Computed values

We ran PBE+D3(BJ) on a two-dimensional structure of MoTiS4 (#8) (1L nanosheet) and found that its WF is 6.11 eV.

We ran DFT (PBE) on a (001)-oriented slab of Bi2Fe2CuAu (approximately 8 Å thick, with P on the outermost Bi sites) and found that its WF is 4.29 eV.

We ran DFT (PBE) on the (110) Ti surface (#225) (slab thickness = 22.9 Å) and found that its WF is 2.64 eV. In experiments on Ti (P63/mmc), the work function is 4.14 eV (mean of literature values, contact potential).

When a (001)-oriented slab of Te (roughly 10 angstroms thick) is calculated with r2SCAN meta-GGA, the WF is 4.46 eV.

When the (11-20) surface of Ba2N (R-3m) (5.9 Å film) is calculated with DFT (PBEsol), the WF is 2.15 eV.

We ran DFT (PBE) on the (110) TaZrC2 surface (#123) (slab thickness = 6.9 Å) and found that its WF is 3.30 eV.

When a two-dimensional structure of VSSe (#156) (2-layer-thick film) is calculated with PBE+D3(BJ), the WF is 4.91 eV.

When the (11-20) Cr2WP3 surface (#187) (slab thickness = 7.8 Å) is calculated with r2SCAN meta-GGA (remark: doubtful), the WF is 4.67 eV.

We ran DFT (PBE) on the (100) Th2S3-type Ti2O3 surface (#62) (slab thickness = 7.9 Å) and found that its WF is 4.37 eV. When Ti2O3 (R-3c) is measured, the work function is 3.9 eV (single crystal, (10-12) face, UHV cleaved).

When the (110) AlFeCo2 surface (#123) (slab thickness = 4.0 Å) is calculated with DFT (PBE), the WF is 4.73 eV.

When a two-dimensional structure of TaSTe (#160) (2-layer-thick film) is calculated with PBE+D3(BJ) (remark: doubtful), the WF is 4.15 eV.

When a two-dimensional structure of Sn2Ge2H (Br substitution at the outermost H sites) is calculated with DFT (PBE), the WF is 5.71 eV.

When the (100) Ta2CN surface (#44) (slab thickness = 4.5 Å) is calculated with DFT (PBEsol), the WF is 4.22 eV.

When the (110) CdSiBi2 surface (#122) (slab thickness = 9.2 Å) is calculated with DFT (PBEsol), the WF is 4.20 eV.

When a (010)-oriented slab of ZnBe3O4 (thickness t ≈ 10 Å (ordered-cell indices), S substitution at the outermost O sites) is calculated with DFT-LDA, the WF is 5.32 eV.

When the (001) Hf3C2N surface (#139) (slab thickness = 6.9 Å) is calculated with DFT (PBE), the WF is 3.29 eV.

We ran DFT (PBE) on the (11-20) surface of HfNbC2 (R-3m) (4.8 Å film) and found that its WF is 3.76 eV.

When the (110) VTiCN surface (#123) (slab thickness = 10.4 Å) is calculated with DFT (PBEsol), the WF is 3.79 eV.

We ran DFT (PBE) on the (010) Ta3CN2 surface (#44) (slab thickness = 9.0 Å) and found that its WF is 4.71 eV.

When the (001) CdO surface (#225) (slab thickness = 9.4 Å) is calculated with DFT-LDA, the WF is 5.13 eV.

When the (0001) CrSi2-type TaGe2 surface (slab thickness = 6.7 Å) is calculated with DFT (PBE), the WF is 4.17 eV.

We ran r2SCAN meta-GGA on the (110) Pt surface (slab thickness = 9.7 Å) and found that its WF is 5.23 eV. Experiment gives the (110) surface of Pt (Fm-3m) a work function of 5.84 eV (single crystal, (110) face, field emission).

We ran DFT-LDA on the (010) VTiO4 surface (#65) (slab thickness = 9.8 Å) and found that its WF is 5.43 eV.

When the (001) surface of CdSe (Fm-3m) (8.6 Å film) is calculated with DFT (PBE), the WF is 5.12 eV.